1. rhombohedral AlLuO6Y2 [No. 148], +2% biaxial strain in (10-10), no Poisson relaxation: PBEsol total (electronic + ionic) dielectric constant 18